Calculations on *SiBr₃Cl → *SiBr₃ + *Cl on t-WSi₂(112) (tetragonal phase, Si-terminated) with rev-vdW-DF2 yield a d(Cl–Si) at the transition state for the bond being cleaved of 2.57 Å, an imaginary frequency of the transition state (magnitude, rigid slab) of 116 cm⁻¹, a net atomic Bader charges summed over the adsorbate in the transition state of -0.61 e and a ΔZPE‡ (forward) of -0.04 eV.
With scalar-relativistic Hartree-Fock, we obtain for the Ar–Os pair (neutral atoms, isolated) (energies in the center-of-mass system, collision at zero impact parameter, lowest state found) (remark: not checked against measurements; lacks spin-orbit coupling, which matters here) a r_min at 1 eV of 2.550 Å, a r_min at 3 eV of 2.081 Å, a r_min at 10 eV of 1.704 Å, a r_min at 30 eV of 1.395 Å and a r_min at 100 eV of 1.086 Å.
With LAK on r2SCAN geometries, we obtain for a Ga atom (bonded to 4 O; 2.60 Å from the defect) at an O vacancy (charge +2; the missing O was bonded to 2 In and 1 Ga; nearest metals In at 2.5 Å, In at 2.6 Å, Ga at 2.6 Å, Ga at 3.2 Å and Zn at 3.2 Å) in amorphous InGaZnO4 (cooled at 3 K/ps) (remark: such values missed their lab check; a learned potential made the glass) a ⁷¹Ga QCC (C_Q) of -28.9 MHz.
Calculations on gaseous BMe2(OSiH3)⁺ (doublet, cation of: dimethyl(siloxy)borane) with ωB97X-D3(BJ) yield a shortest central atom–ligand distance d(B–C) of 1.635 Å, a center-to-ligand d_max(B–C) of 1.687 Å, a B-O internuclear distance of 1.273 Å, a C-B-C bond angle of 107 °, a minimum bond angle θ(C–B–O) of 124 ° and a largest C–B–O bond angle of 130 °.
Calculations on tetragonal (P42/nmc) ZrO₂ co-doped with 12.5 at.% Gd and 12.5 at.% Ta (cation basis) (zero stress, one Zr₂₄Gd₄Ta₄O₆₄ special quasirandom structure (SQS)) with r2SCAN+rVV10 yield a mean Gd charge state from Bader partitioning, positive for electron loss of 2.23 e, a mean Zr charge state from Bader partitioning, positive for electron loss of 2.70 e, a mean Ta charge state from Bader partitioning, positive for electron loss of 2.99 e and a mean O charge state from Bader partitioning, positive for electron loss of -1.34 e.
With PBEsol on rescaled r2SCAN geometries, we obtain for an unsupported 0.65-nm-thick nanosheet with (100) faces, made of titanium monosilicide (#62) (8 atomic layers thick, terminated on each side by Ti 0.86 Å above the next Si plane before relaxation, current in the [010] direction at 300 K) (remark: not checked against measurements; very sensitive to the Fermi level) a conductance per unit width in the ballistic limit of 1.20 G₀/nm, a ballistic conductance per unit cross-sectional area of 0.144 ×10¹⁵ S/m², a ballistic conductance per unit area relative to bulk of 0.548 and a conductivity relative to bulk at the same constant relaxation time of 0.336.
Calculations on the reaction O-H* + Ru(EtCp)2 → O-Ru(EtCp)* + EtCpH (Ru(EtCp)2 = bis(ethylcyclopentadienyl)ruthenium) at a full inhibitor layer of octylphosphonic acid (bound by OctPO3H2 + OH* → PC8H18O3* + H2O; 0.7 per nm²) on methylated a-SiO₂ representing SiOCH, with surface densities of 2.8 nm⁻² for Si-CH₃ and 1.4 nm⁻² for OH (1.45 nm² supercell) with HSE06-D3(BJ)//r2SCAN+rVV10 (remark: not checked against measurements; one patch of a glass that a learned potential made; the slab may have a lower form) yield a ΔE‡ relative to the separated reactants of 1.71 eV, an activation barrier from the adsorbed state of 2.72 eV, a change in transition-state energy due to the inhibitor (inhibited − uninhibited, most favorable site on each) of 0.47 eV, an energy of the adsorbed products relative to the separated reactants of 1.04 eV and an energy of the separated products relative to the separated reactants of 2.32 eV.
Calculations on a Pca2_1 ZrO₂ (011) slab in vacuum (8 cation layers) (c as the polar axis, biaxial strain of -1.5%, OH⁻/H⁺ adsorbed on the positive/negative polar surfaces, 1 each per 37 Å²) with HSE06 on r2SCAN+rVV10 geometries (remark: not checked against measurements; rough, as the bare film leaves this phase) yield a total-energy change per pair of compensating surface charges, relative to the bare film, with H₂O consumed (negative if favored) of -0.458 eV.
Calculations on the etch step (*Si)SiF3 → *SiF + SiF2(g) (SiF2 leaving; once the site has reacted with 2 F2) on (2×1) Si(100) with F on every dimer atom, one each (1.18 nm² surface cell) with transition-state theory on r2SCAN+rVV10 (remark: this method missed its lab check on barriers; the products lie above the transition state) yield a decimal logarithm of the rate constant for surmounting the barrier (s⁻¹) at T = 25 °C of -24.6, a decimal logarithm of the rate constant for surmounting the barrier (s⁻¹) at T = 250 °C of -8.4 and a decimal logarithm of the rate constant for surmounting the barrier (s⁻¹) at T = 600 °C of 0.2.
Calculations on the gas-phase dissociative electron attachment e⁻ + WCl5(PMe3) → WCl4(PMe3) + Cl⁻ with r2SCAN-D4//ωB97X-D3(BJ) (remark: not checked against measurements) yield a thermodynamic energy threshold E_thr at 0 K of -0.71 eV.
Calculations on the reaction O-H* + HfCl4 → O-HfCl3* + HCl at a full inhibitor layer of acetylacetone (enol) (bound by Hacac + OH* → C5H7O2* + H2O; 2.8 per nm²) on wurtzite CoO(0001) with 5.7 bridging OH per nm² (a model of native cobalt oxide) (10 Pa gas pressure, 1.40 nm² cell) with transition-state theory on optB88-vdW//r2SCAN+rVV10 (remark: not checked against measurements; from a constrained structure, not a true saddle; the products lie above the transition state; this method nearly closes the oxide's gap; with estimated vibrations) yield a log10 of the site-normalised net rate (s⁻¹) at 150 °C, parallel reactions not considered of 4.1, a log10 of the site-normalised net rate (s⁻¹) at 250 °C, parallel reactions not considered of 4.1 and a log10 of the site-normalised net rate (s⁻¹) at 350 °C, parallel reactions not considered of 4.1.
Calculations on the Ir(OH)₆³⁻ ion in water solution (oct., spin mult. 1) with B3LYP-D4/C-PCM with 12 explicit outer waters yield an average Ir–O(hydroxide) bond length of 2.083 Å, an average number of HBs donated to the outer solvating waters of 5 and a mean H-bond count with outer waters (solute as acceptor) of 12.
With DD-RSH-CAM, we obtain for an arsenic interstitial in ordered Hf₀.₅Zr₀.₅O₂ (#4) (ordered alloy) (remark: the guest may have taken a host atom's site) a nearest-neighbour As–Zr distance, charge state -3 of 2.48 Å.
With r²SCAN, we obtain for a vacancy on the oxygen sublattice next to a fluorine substitutional on oxygen in hafnon (hafnium orthosilicate) (charge +1, atom: Si with 2 O at 1.65 Å and 1 F at 1.79 Å, 1.3 Å from the defect) a net Bader charge on Si in the ground state of 1.84 e and a shift in the QTAIM atomic charge of Si from its value in the defect-free crystal of -1.35 e.
Calculations on [Sr(C₅H₇O₂)(H₂O)₆]⁺ in aqueous solution (dodecahedral, singlet, ligand bound by 2 carbonyl O; ligand, in any protonation state: acetylacetonate) with ωB97M-V/SMD//B3LYP-D4 with no outer waters yield a lowest Wiberg bond order from Sr to the ligand's carbonyl O of 0.05, a highest Wiberg bond order from Sr to the ligand's carbonyl O of 0.07, a lowest Sr–OH2 Wiberg bond index of 0.04 and a max Wiberg BO for Sr–aqua bonds of 0.05.
Calculations on the gas-phase dissociation MoO2Cl(OH)⁻ → MoO2(OH) + Cl⁻ with ωB97M-V//ωB97X-D3(BJ) (remark: not checked against measurements) yield a ΔE_diss(0 K) of 2.82 eV.